DFT results

r²SCAN gives a regular Si-Si bond with added H and F near the interface of SiO2 on Si(001) (model 3) (1.6 Å into the Si from interface 1) (remark: one site in one model; shallow levels aren't counted; its depth differs with its charge) a stable defect charge state q from VBM to CBM of Si of 0.00 e.